Within r2SCAN, the (11-20) surface of W3MoC4 (P-6m2) (5.8 Å film) is found to have a density of states within about 0.2 eV of the Fermi level of 0.525 states/eV per atom.
A substitutional Hf impurity at the Hg site in zinc-blende HgSe (on 1 of 16 sublattice sites) was studied in HSE06, where its calculated gap between filled and empty levels equals 0.000 eV.
A substitutional Au impurity at the Co site in Al4Ni3Co (P4/mmm) (on 1 of 8 sublattice sites) was studied in r2SCAN, where its substitution energy equals 1.04 eV.
The (110) surface of VNbO4 (C2/m) (11.0 Å film) was studied in HSE06, where its surface energy equals 0.78 J/m2.
Within PBEsol, a (0001)-oriented film of In3Ti4 (~12 Å thick ({0001} of the parent hexagonal lattice), outermost In replaced by Zn) is found to have a calculated band gap of 0.00 eV.
A sheet of Sc2CF2 (P-3m1) (4 layers) was studied in HSE06+D3, where its calculated smallest direct gap equals 2.394 eV.
Neutral interstitial Se in HgCd2Se3 (Cm) (30-atom host supercell, chemical potentials taken from the elemental phases) was studied in r2SCAN+SOC (remark: doubtful: it includes the strain energy of another functional's geometry), where its formation energy equals 1.40 eV.
A substitutional Fe impurity at the Ni site (site 1 of 2) in G-phase Al16Ni7Ti6 (on 1 of 7 sublattice sites) was studied in PBEsol, where its substitution energy equals 0.45 eV.
Within PBEsol, CoZn3Te4O12 (P-1) is found to have a volume of 11.8 Å³/atom.
Within HSE06+D3, a 2D sheet of ordered InTe0.5S0.5 (R3m) (number of layers: 1) is found to have a calculated smallest direct gap of 1.626 eV.
Within HSE06, a neutral S vacancy (next to 2 Mg and 2 Zn) in Zn2MgS3 (P31m) (36-atom host supercell, chemical potentials taken from the elemental phases) (remark: doubtful: it includes the strain energy of another functional's geometry) is found to have a formation energy of 3.89 eV.
Within PET-OMat-S (machine-learned potential), Zn3PdY3Ge2 (P-62m) is found to have a volume of 19.9 Å³/atom.
Sn2ZnBa (C2/c) was studied in HSE06 (remark: doubtful), where its density of states within about 0.4 eV of the Fermi level equals 0.234 states/eV per atom.
Within HISS+SOC, Hg3MgSe2Te2 (Cmm2) is found to have a calculated widest gap near the Fermi level of 0.736 eV and a calculated gap between filled and empty levels of 0.736 eV.
Within HSE06+D3(BJ), a substitutional Sb impurity at the Se site in TaHf2S4Se2 (P-1) (on 1 of 8 sublattice sites) is found to have a substitution energy of 2.53 eV.
Neutral interstitial Si in MoSiC2 (R3m) (supercell size: 28 atoms) was studied in r2SCAN, where its largest shift of a host atom equals 0.318 Å.
Co5Te6 (R-3) was studied in HSE06 (remark: doubtful: a missing or small moment may come from starting with too little spin, or none), where its density of states within about 0.4 eV of the Fermi level equals 0.388 states/eV per atom.
Within HSE06, a substitutional Fe impurity at the Cu site in CdCu2SiS4 (Pmn2_1) (on 1 of 8 sublattice sites) (remark: doubtful: it includes the strain energy of another functional's geometry) is found to have a substitution energy of 0.45 eV.
Within HSEsol, BeRbF3 (001) (P2_12_12_1) (film thickness 12.5 Å) is found to have a calculated band gap of 8.36 eV.
Within PBEsol, Zr3Pt2NiAl3 (P-62m) is found to have a density of states within about 0.4 eV of the Fermi level of 0.455 states/eV per atom.
A substitutional Nb impurity at the Ta site (next to 6 Ir, 5 Si and 4 Ta) in Ir4Ta3ZrSi4 (Pm) (on 1 of 6 sublattice sites) was studied in PBEsol, where its substitution energy equals -0.17 eV.
Within PBEsol, a neutral In vacancy in In2Pd3La (P6_3/mmc) (supercell size: 36 atoms) is found to have a density of states within about 0.4 eV of the Fermi level of 0.553 states/eV per atom.
Within PBEsol, a substitutional Y impurity at the Lu site in AlAuLu (P31m) (on 1 of 9 sublattice sites) is found to have a density of states within about 0.4 eV of the Fermi level of 0.490 states/eV per atom.
A (001)-oriented film of PbCl2 (roughly 9 angstroms thick) was studied in HSE06@PBE, where its calculated smallest direct gap equals 4.788 eV.